GGA-PBEsol run on Sr6Al4As5P3 (space group P1) finished: hole mass (harmonic mean over directions) = 0.306 m_e, shear modulus (Hill average) = 29.50 GPa, Young's modulus (Hill average) = 74.17 GPa, highest zone-centre vibration of the computed cell = 392.2 cm⁻¹, energy of mixing from Sr3Al2P4 and Sr3Al2As4 in the C2/c structure = -1.139 meV/atom, Poisson's ratio (Hill average) = 0.257
r2SCAN meta-GGA run on Cs2Na2MgZnO4 (space group C2) finished: mean electronic relative permittivity = 3.330, long-wavelength refractive index (mean over directions) = 1.825
rev-vdW-DF2 run on silicon phosphide (space group No. 164), biaxial ε_∥ = -1%, (0001) plane finished: lowest optical phonon at the zone centre (negative if imaginary) = 106.6 cm⁻¹, mean lattice thermal conductivity at 300 K = 60.91 W/(m K), lattice thermal conductivity across the c axis at 300 K = 89.28 W/(m K), lattice thermal conductivity along the c axis at 300 K = 4.168 W/(m K), mean lattice thermal conductivity at 300 K with a single isotope of each element = 62.40 W/(m K)
r2SCAN meta-GGA run on Co2LaB2 (space group No. 139), under 3 GPa finished: density of states within about 0.2 eV of the Fermi level = 0.402 states/eV per atom, Drude plasma energy (mean over directions) = 3.900 eV, Drude plasma energy (in the basal plane) = 3.612 eV, Drude plasma energy (along c) = 4.420 eV, resistivity times mean free path, ρλ (mean over directions) = 14.42 10⁻¹⁶ Ω m², resistivity times mean free path, ρλ (in the basal plane) = 16.50 10⁻¹⁶ Ω m²
HSE06 hybrid DFT run on Al3AgLa3Ge2 (space group No. 189) finished: calculated band gap = 0.00 eV
PET-OMAD-S (machine-learned potential) run on Zr5NbC6 (space group No. 164) (remark: without LO-TO splitting) finished: highest zone-center phonon frequency = 675 cm⁻¹
GGA-PBEsol run on In2ZnCu2Se4S (space group No. 8) finished: lowest optical phonon at the zone centre (negative if imaginary) = 40.88 cm⁻¹
PET-OMAD-S (machine-learned potential) run on Cu2TiSb (space group No. 123) (remark: without LO-TO splitting) finished: highest zone-center phonon frequency = 284 cm⁻¹
MGGAC run on Au2ThCs2Se4 (space group No. 12) (remark: doubtful) finished: hole mass (harmonic mean over directions) = 0.687 m_e
HSE06 hybrid DFT run on BiGa3SeTe5 (space group No. 8), same cell size and shape as BiSb3SeTe5 finished: calculated smallest direct gap = 0.466 eV
HSE06 hybrid DFT run on CdZnSeTe (space group P3m1) finished: formation energy = -0.66 eV per atom
DFT-LDA run on SrCa2Sb2 (space group P-3m1) finished: elastic Debye temperature = 215.6 K
GGA-PBEsol run on MgHg2ZnTe4 (space group Pmm2) finished: lowest optical phonon at the zone centre (negative if imaginary) = 23.71 cm⁻¹
PET-OMAD-S (machine-learned potential) run on InMg7 (space group No. 225) finished: bulk modulus = 40 GPa
r2SCAN meta-GGA run on rock-salt MgSe (space group Fm-3m), -1.5% uniaxial strain along [111] finished: energy relative to the unstrained cell = 1.720 meV/atom, uniaxial stress, positive in tension = -1.778 GPa
SevenNet-l3i5 (machine-learned potential) run on Ga4PAsSb2 (space group R3m) finished: shear modulus (Hill average) = 25.68 GPa, Young's modulus (Hill average) = 66.18 GPa, elastic constant C11 = 89.54 GPa, elastic constant C12 = 36.42 GPa, elastic constant C13 = 31.27 GPa, elastic constant C33 = 92.92 GPa
HSE06 hybrid DFT run on Ga2AlP2As (space group P-3m1), at 3 GPa finished: lowest optical phonon at the zone centre (negative if imaginary) = 77.29 cm⁻¹
HSE06+D3(BJ) run on 1T-TiTe2 (space group P-3m1) (remark: without LO-TO splitting) finished: highest zone-center phonon frequency = 315 cm⁻¹
GGA-PBEsol run on Ta2LiCsO6 (space group No. 25) finished: mean electron effective mass = 0.46 electron masses
GGA-PBEsol run on Sr3Na3P2Sb (space group No. 189) (remark: doubtful) finished: static dielectric constant = 20.2
mBEEF run on Ga7As6P (space group I-4m2) finished: calculated band gap = 1.06 eV
PET-MAD-S 1.6 (machine-learned potential) run on Sr3CaO4 (space group Cmmm) finished: volume = 16.4 Å³ per atom
r2SCAN meta-GGA run on GaAuZr2 (space group No. 47) finished: density of states within about 0.2 eV of the Fermi level = 0.758 states/eV per atom, mean Fermi velocity = 4.106 10⁵ m/s, Drude plasma energy (mean over directions) = 4.884 eV, resistivity times mean free path, ρλ (mean over directions) = 10.62 10⁻¹⁶ Ω m²
rev-vdW-DF2 run on AuKCs3I2Cl (space group No. 6) (remark: doubtful: it includes the strain energy of another functional's geometry) finished: formation energy = -1.47 eV per atom
GGA-PBEsol run on RhInLi2O4 (space group No. 10) finished: lowest optical phonon at the zone centre (negative if imaginary) = -43.02 cm⁻¹
PET-OMat-S (machine-learned potential) run on ZnBe3Se4 (space group No. 215), under 10 GPa (remark: without LO-TO splitting) finished: highest zone-center phonon frequency = 612 cm⁻¹
HSE06 hybrid DFT run on YPt2Cu3 (space group Imm2) finished: calculated band gap = 0.00 eV
GGA-PBEsol run on GaAl2K3Sb3H3 (space group No. 8) finished: static dielectric constant = 10.7
r2SCAN meta-GGA run on SnSi4C2Ge3 (space group No. 44) (remark: without LO-TO splitting) finished: highest zone-center phonon frequency = 716 cm⁻¹
PET-OMat-S (machine-learned potential) run on Al2Ga2PSb3 (space group No. 42) finished: bulk modulus = 53 GPa
HSE06 hybrid DFT run on HgCd3BeTe5 (space group No. 1) finished: volume = 32.2 Å³ per atom
HSE06 hybrid DFT run on LaCu4In (space group Cmmm) (remark: without LO-TO splitting) finished: highest zone-center phonon frequency = 212 cm⁻¹